r2SCAN+SOC run on CaHfP2O8 [C2/m, #12], electrons in the conduction band finished: Seebeck coefficient S at T = 900 K and doping concentration 1e+18 cm⁻³ = -715 μV K⁻¹, Seebeck coefficient S at T = 900 K and doping concentration 1e+19 cm⁻³ = -517 μV K⁻¹, Seebeck coefficient S at T = 900 K and doping concentration 1e+20 cm⁻³ = -321 μV K⁻¹, Seebeck coefficient S at T = 900 K and doping concentration 1e+21 cm⁻³ = -143 μV K⁻¹
r2SCAN+SOC run on MgB2C2 [Pnnm, #58], electrons in the conduction band finished: Seebeck coefficient S at T = 900 K and doping concentration 1e+18 cm⁻³ = -745 μV K⁻¹, Seebeck coefficient S at T = 900 K and doping concentration 1e+19 cm⁻³ = -547 μV K⁻¹, Seebeck coefficient S at T = 900 K and doping concentration 1e+20 cm⁻³ = -352 μV K⁻¹, Seebeck coefficient S at T = 900 K and doping concentration 1e+21 cm⁻³ = -178 μV K⁻¹
HSE06+SOC run on Y3NTe3 [P2_1/c, #14], hole carriers finished: Seebeck coefficient S at T = 900 K and doping concentration 1e+18 cm⁻³ = 544 μV K⁻¹, Seebeck coefficient S at T = 900 K and doping concentration 1e+19 cm⁻³ = 349 μV K⁻¹, Seebeck coefficient S at T = 900 K and doping concentration 1e+20 cm⁻³ = 173 μV K⁻¹, Seebeck coefficient S at T = 900 K and doping concentration 1e+21 cm⁻³ = 60 μV K⁻¹
HSE06+SOC run on cubic pyrochlore AgSbO3, electrons in the conduction band finished: Seebeck coefficient S at T = 900 K and doping concentration 1e+18 cm⁻³ = -466 μV K⁻¹, Seebeck coefficient S at T = 900 K and doping concentration 1e+19 cm⁻³ = -272 μV K⁻¹, Seebeck coefficient S at T = 900 K and doping concentration 1e+20 cm⁻³ = -106 μV K⁻¹
r2SCAN+SOC run on ferroelectric TaLiO3, hole carriers finished: Seebeck coefficient S at T = 900 K and doping concentration 1e+18 cm⁻³ = 901 μV K⁻¹, Seebeck coefficient S at T = 900 K and doping concentration 1e+19 cm⁻³ = 703 μV K⁻¹, Seebeck coefficient S at T = 900 K and doping concentration 1e+20 cm⁻³ = 505 μV K⁻¹, Seebeck coefficient S at T = 900 K and doping concentration 1e+21 cm⁻³ = 309 μV K⁻¹
r2SCAN+SOC run on SmCuP2 [I4/mmm], electrons (remark: The undoped crystal's own electrons and holes change the coefficient by 10 μV/K or more up to 10²¹ per cm³ at 300 K, up to 10²¹ at 600 K and up to 10²¹ at 900 K, and the second set's often at heavier doping and lower temperature too. Those values, of which some even have their sign reversed, hang on the overlap, and on giving electrons and holes the same relaxation time. r2SCAN can close a real gap. In the DFT code and without spin-orbit coupling, HSE06 gives these bands no gap) finished: Seebeck coefficient S at T = 900 K and doping concentration 1e+18 cm⁻³ = -9 μV K⁻¹, Seebeck coefficient S at T = 900 K and doping concentration 1e+19 cm⁻³ = -9 μV K⁻¹, Seebeck coefficient S at T = 900 K and doping concentration 1e+20 cm⁻³ = -8 μV K⁻¹, Seebeck coefficient S at T = 900 K and doping concentration 1e+21 cm⁻³ = 0 μV K⁻¹
r2SCAN+SOC run on orthorhombic CaZrO3 [Pnma], electrons finished: Seebeck coefficient S at T = 900 K and doping concentration 1e+18 cm⁻³ = -740 μV K⁻¹, Seebeck coefficient S at T = 900 K and doping concentration 1e+19 cm⁻³ = -543 μV K⁻¹, Seebeck coefficient S at T = 900 K and doping concentration 1e+20 cm⁻³ = -350 μV K⁻¹, Seebeck coefficient S at T = 900 K and doping concentration 1e+21 cm⁻³ = -181 μV K⁻¹
HSE06+SOC run on HfAg4Te4 [I-42m, #121], electrons in the conduction band finished: Seebeck coefficient S at T = 900 K and doping concentration 1e+18 cm⁻³ = -716 μV K⁻¹, Seebeck coefficient S at T = 900 K and doping concentration 1e+19 cm⁻³ = -518 μV K⁻¹, Seebeck coefficient S at T = 900 K and doping concentration 1e+20 cm⁻³ = -321 μV K⁻¹, Seebeck coefficient S at T = 900 K and doping concentration 1e+21 cm⁻³ = -135 μV K⁻¹
r2SCAN+SOC run on antifluorite Na2S [Fm-3m], holes finished: Seebeck coefficient S at T = 900 K and doping concentration 1e+18 cm⁻³ = 914 μV K⁻¹, Seebeck coefficient S at T = 900 K and doping concentration 1e+19 cm⁻³ = 716 μV K⁻¹, Seebeck coefficient S at T = 900 K and doping concentration 1e+20 cm⁻³ = 518 μV K⁻¹, Seebeck coefficient S at T = 900 K and doping concentration 1e+21 cm⁻³ = 320 μV K⁻¹
HSE06+SOC run on ZnCu2SiTeSe3 [Cm, #8], electrons in the conduction band finished: Seebeck coefficient S at T = 900 K and doping concentration 1e+18 cm⁻³ = -492 μV K⁻¹, Seebeck coefficient S at T = 900 K and doping concentration 1e+19 cm⁻³ = -302 μV K⁻¹, Seebeck coefficient S at T = 900 K and doping concentration 1e+20 cm⁻³ = -148 μV K⁻¹
HSE06+SOC run on RbSb4F13 [I4/m, #87], hole carriers (remark: The holes are so heavy that they may hop rather than move in bands, which the calculation assumes) finished: Seebeck coefficient S at T = 900 K and doping concentration 1e+18 cm⁻³ = 846 μV K⁻¹, Seebeck coefficient S at T = 900 K and doping concentration 1e+19 cm⁻³ = 648 μV K⁻¹, Seebeck coefficient S at T = 900 K and doping concentration 1e+20 cm⁻³ = 450 μV K⁻¹, Seebeck coefficient S at T = 900 K and doping concentration 1e+21 cm⁻³ = 253 μV K⁻¹
HSE06+SOC run on TiNaKO3 [C2/c, #15], electrons in the conduction band (remark: The electrons are so heavy that they may hop rather than move in bands, which the calculation assumes) finished: Seebeck coefficient S at T = 900 K and doping concentration 1e+18 cm⁻³ = -818 μV K⁻¹, Seebeck coefficient S at T = 900 K and doping concentration 1e+19 cm⁻³ = -620 μV K⁻¹, Seebeck coefficient S at T = 900 K and doping concentration 1e+20 cm⁻³ = -422 μV K⁻¹, Seebeck coefficient S at T = 900 K and doping concentration 1e+21 cm⁻³ = -223 μV K⁻¹